| Crystal | Symmetry | System | Method | Volume [A^3/atom] |
|---|---|---|---|---|
| PtSeTe | #187 | - | rev-vdW-DF2 | 23.2 |
| WRuO4 | Cmmm | +1.2% biaxial strain in the (001) plane | PBE | 11.2 |